| compound | space group | theory | result |
|---|---|---|---|
| NaLi2VO4 | I-42m | r2SCAN+D3 | net magnetic moment 0.00 μB per atom |
| CrB-type tantalum monoboride | - | r²SCAN | net magnetic moment 0.00 μB per atom |
| Ca3P3N7 | Cc | r²SCAN | density 3.20 g/cm³; energy above competing phases 110 meV/atom; cohesive energy 4.91 eV/atom |
| Mg2ZrCd | R-3 | r2SCAN+rVV10 | formation energy 0.04 eV per atom |